Calculated properties

amorphous In-Zn oxide (In:Zn = 1:2), Zn atom (with a share of the trapped electrons; neighbours O at 1.92, 1.98 and 2.34 Å; nearest metal Zn at 2.51 Å; 1.62 Å from the defect) at an O vacancy (charge 0; the missing O was bonded to 2 In and 2 Zn; nearest metals Zn at 1.5 Å, Zn at 1.6 Å, In at 2.3 Å, In at 2.6 Å and Zn at 2.9 Å) | r2SCAN (remark: such values missed their lab check; a learned potential made the glass) | ⁶⁷Zn quadrupole coupling C_Q (eQV_zz/h): 32.3 MHz | EFG tensor asymmetry: 0.36
reaction Al(N(CH3)2)3* → Al(N(CH3)2)2* + N(CH3)2* on Al/Ni-terminated NiAl(110) precovered with 2.4 dmap per nm², 1.64 nm² cell, dmap: 1-dimethylamino-2-propoxide | r²SCAN+rVV10//rev-vdW-DF2 (remark: the same calculation in rev-vdW-DF2 missed its lab check on clean surfaces' barriers; the surface itself rearranges; the layer rearranges into a higher form than its reference, and a lower one may exist; the layer has a lower arrangement that the search missed) | energy barrier for the surface reaction from the adsorbed initial state: 0.84 eV
ordered Hf$_{0.5}$Zr$_{0.5}$O$_{2}$ in Pc, (Ta$_{Hf}$ + Y$_{Zr}$) complex, ordered alloy, lowest-energy configuration for each charge state | HSE06 (remark: the supercell may bias an open shell's anisotropy; not checked against measurements) | thermodynamic transition level ε(0/-1) relative to the valence band maximum at a hydrostatic volumetric strain of -1.5%: 4.840 eV | thermodynamic transition level ε(0/-1) relative to the valence band maximum at a hydrostatic volumetric strain of +1.5%: 4.761 eV | thermodynamic transition level ε(0/-1) relative to the valence band maximum under -2% biaxial strain in the (001) plane: 4.842 eV | thermodynamic transition level ε(0/-1) relative to the valence band maximum under +2% biaxial strain in the (001) plane: 4.789 eV | (0/-1) charge transition level above the VBM at -1% strain under uniaxial stress along [100]: 4.762 eV | (0/-1) charge transition level above the VBM at +1% strain under uniaxial stress along [100]: 4.827 eV
2H-MoS$_{2}$ in P6$_{3}$/mmc, (C$_{S}$ + V$_{S}$) complex, 2H polytype, at the measured lattice, charge 0, C3v symmetry, local vibrational mode: the highest of 2, 2-fold degenerate | r2SCAN | fractional contribution of the defect's carbon atom to the kinetic energy of the mode: 0.93 | mode KE fraction on one Mo at 1.96 Å from defect C (max. of 3 values): 0.02 | 2nd largest fractional contribution to the mode kinetic energy among the 3 Mo neighbours 1.96 Å away from the C of the defect: 0.02 | 3rd largest fractional contribution to the mode kinetic energy among the 3 Mo neighbors 1.96 Å away from the C of the defect: 0.02
bare GaP(110) surface, etch step (*F)(*PF)GaF2 → the surface without it + GaF3(g) (GaF3 leaving; once the site has reacted with 3 F2), surface unit cell of 1.25 nm² | HSE06-D3(BJ)//r²SCAN+rVV10 (remark: not checked against measurements; it's only for a move to another site) | energy change of the surface reaction up to the adsorbed products, without desorption: -0.04 eV
amorphous oxide of In and Zn in the atomic ratio 2:1, O atom (bonded to 3 In and 1 Zn; to 2 In and 2 Zn without the defect; 2.19 Å from the defect) at an O vacancy (charge +2; the missing O was bonded to 2 In and 2 Zn; nearest metals Zn at 2.0 Å, In at 2.2 Å, Zn at 2.3 Å, In at 2.4 Å and In at 3.6 Å) | r2SCAN (remark: not checked against measurements; a learned potential made the glass; includes a lasting rearrangement of the glass; without the cell's charged background, about 0.2 eV higher per unit of positive charge; with the core hole its sign may differ) | initial-state contribution to the O 1s binding energy shift from the average over O atoms in the defect-free film: 0.09 eV | ΔE$_{B}$(O 1s, initial state) with respect to the same site in the defect-free cell: 0.23 eV
amorphous InGaZnO4 with 6.9 OH per nm², etch step *Zn + *OH + HF(g) + NH3(g) → *Zn-F + H2O(g) + NH3(g) (HF turning OH into H2O, with NH3 as the proton's relay, with its F going to Zn), 1.16 nm² cell | r²SCAN+rVV10 (remark: not checked against measurements; one patch of a glass that a learned potential made; the product is barely a minimum; the surface is metastable, as it has a lower form) | reaction energy from the separated reactants to the adsorbed products, before desorption: -1.82 eV
single interstitial Fe atom in a-Si$_{3}$N$_{4}$, charge 0 e, most stable site in each amorphous cell, cell-averaged | r2SCAN (remark: a learned potential made the glass; the guest binds to a flaw of the glass in some cells; charge or spin leaves the guest in some cells; an electronic state is unsure) | q$_{Bader}$(Fe): 0.80 e | total magnetic moment: 3.5 μB